Calculated properties

DFT (r2SCAN) gives Ge₃Se₁₂Sn₂Ti (P1, triclinic) a D_calc of 4.532 g/cc, an avg. NN distance r_NN of 2.389 Å, a unit cell dimension a of 6.308 Å, a length of lattice vector b of 9.636 Å, a lattice parameter c of 9.647 Å and an average distance from the Ti site to its 4 nearest neighbors of 2.406 Å. PET-OMat-S (machine-learned potential) predicts that Cu₂FePt₉ (P4/mmm, tetragonal) has a compression modulus of 204 GPa. rVV10 predicts that Br₁₄C₂₀N₄ (P1̄, triclinic) (3 GPa) has a theoretical E_gap of 1.06 eV. DFT (r2SCAN) gives MgZn2SSe2 (Imm2) a mean atomic volume of 22.7 Å^3/atom. hybrid DFT (HSE06) gives CoPtRu₂Si₅ (P3m1, trigonal) (lattice parameters set to CoPtNi₂Si₅ values) a theoretical E_gap of 0.00 eV. DFT (r2SCAN) gives Hg₃MgSe₂Te₂ (Cmm2, orthorhombic) a strong-absorption edge at α = 10 × 10⁴ cm⁻¹ of 1.776 eV, a reflectance at 589 nm of 33.57 %, a refractive index at 589 nm of 3.350, a refractive index at 193 nm of 2.106 and an imaginary refractive index (193 nm) of 1.919. DFT (r2SCAN) gives AgCu2Sb4 (R-3m) a mean atomic volume of 22.5 Å^3/atom. LAK gives NiPtZr₂ (Amm2, orthorhombic) (remark: doubtful: it includes the strain energy of another functional's geometry) a formation enthalpy of -0.78 eV per atom. PET-MAD-S 1.6 (machine-learned potential) gives Mg₅SSeTe₃ (R3m, rhombohedral) a formation enthalpy of -1.23 eV per atom. r2SCAN+D3(BJ) gives SiTe (C2) (+1% uniaxial strain along [100]) an energy difference ΔE with respect to the unstrained lattice of 0.216 meV/atom and a stress along the uniaxial loading direction (positive for tension) of 0.216 GPa. DFT-PBEsol predicts that Mg₂Se₂TeZn (I4̄m2, tetragonal) (strained +3.38% in shear between [100] and [001]) has an energy difference ΔE with respect to the unstrained lattice of 1.823 meV/atom and a shear stress τ of 0.647 GPa. MACE-MPA-0 (machine-learned potential) predicts that Ag₂BeSe₄V (I4̄, tetragonal) has a C44 of 18.77 GPa, a VRH Poisson's ratio of 0.358, a polycrystalline longitudinal sound velocity of 3.641 km s⁻¹, a shear sound speed (polycrystalline) of 1.712 km s⁻¹ and a Θ_D (elastic) of 200.0 K. HSE06+D3(BJ) gives C₁₀H₄Bi₂S₂ (P2₁/c, monoclinic) a theoretical E_gap of 0.00 eV. DFT (r2SCAN) predicts that Mg2Ti4CN (P-3m1) (-3% uniaxial strain along [0001]) has a unit cell dimension a of 3.086 Å, a lattice parameter c of 14.25 Å, a D_calc of 3.759 g/cc, an avg. NN distance r_NN of 2.327 Å, a smallest first-neighbour distance of nitrogen of 2.083 Å and a maximum first-shell bond length around nitrogen of 2.083 Å. DFT-PBEsol predicts that Bi₂CoHf₃Zr₃ (P6̄2m, hexagonal) (under biaxial strain of -1% in the (0001) plane) has a DOS within ~0.2 eV of E_F of 0.799 states/eV per atom, an energy difference ΔE with respect to the unstrained lattice of 3.095 meV/atom and a mean biaxial stress (tension positive) of -2.202 GPa. DFT (r2SCAN) predicts that NbWRu2Rh2 (Imm2) has a D_calc of 12.58 g/cc, an avg. NN distance r_NN of 2.643 Å, a unit cell dimension a of 4.979 Å, a length of lattice vector b of 5.048 Å, a lattice parameter c of 7.194 Å and an average distance from the Rh site to its 6 nearest neighbors of 2.525 Å. B3PW91 predicts that HfN₂OTi (I4mm, tetragonal) has a theoretical E_gap of 2.50 eV. r2SCAN50 gives O₄SnZr (Pmmm, orthorhombic) a theoretical E_gap of 7.28 eV. DFT-PBEsol gives FeMnO₃ (P2₁/m, monoclinic) (8 GPa) a DOS within ~0.2 eV of E_F of 0.401 states/eV per atom, a spin polarisation of the electronic states near the Fermi level of -77.57 % and a largest single-site spin moment (m_max) of 3.614 μ_B. DFT (r2SCAN) gives Cu₂PbS₄Zn (Ama2, orthorhombic) a D_calc of 5.303 g/cc, an avg. NN distance r_NN of 2.327 Å, a unit cell dimension a of 7.765 Å, a length of lattice vector b of 7.763 Å, a lattice parameter c of 10.97 Å and an average distance from the Pb site to its 4 nearest neighbors of 2.607 Å. DFT-PBEsol gives InN₈ScY₆ (P2/m, monoclinic) (under biaxial strain of -1.5% in the (100) plane) an energy difference ΔE with respect to the unstrained lattice of 7.494 meV/atom and a mean biaxial stress (tension positive) of -5.874 GPa. SG4 predicts that Cu₄NbPt (F4̄3m, cubic) (under biaxial strain of +3.6% in the (001) plane) has a theoretical E_gap of 0.00 eV. DFT (r2SCAN) predicts that Nb₈TaZr₃ (R3m, rhombohedral) (ε_biax = +1% in the (101̄0) plane, all other strains zero) has a DOS within ~0.4 eV of E_F of 1.509 states/eV per atom, an energy difference ΔE with respect to the unstrained lattice of 4.011 meV/atom and a mean biaxial stress (tension positive) of 3.077 GPa. hybrid DFT (HSE06) gives CdMgSe₃Zn (P6₃mc, hexagonal) a theoretical E_gap of 2.10 eV.